Simulation summary

We ran DFT (r2SCAN) on tetragonal Ba2MgAu4Si3 [P-4m2] and found that its Re εr at 633 nm wavelength is 0.11 and its imaginary part of the dielectric constant at a wavelength of 633 nm is 17.
We ran DFT (r2SCAN) on Rb3AcNp2O9 [P-3m1] and found that its convex hull distance ΔE_hull is 23 meV per atom, its cohesive energy per atom is 5.59 eV atom⁻¹, its D_calc is 7.05 g/cc and its formation energy E_f calculated with spin–orbit coupling (SOC) is -2.952 eV atom⁻¹.
When orthorhombic MgNiIn [Pnma] is calculated with DFT (r2SCAN), the avg. Bader vol. (Mg) is 7.2 Å³, the avg. Bader vol. (Ni) is 20.4 Å³ and the avg. Bader vol. (In) is 28.7 Å³.
We ran DFT (r2SCAN) on orthorhombic RbCuZrSe2S [Cmcm] and found that its convex hull distance ΔE_hull is 0.0 meV per atom, its cohesive energy per atom is 4.45 eV atom⁻¹ and its D_calc is 4.90 g/cc.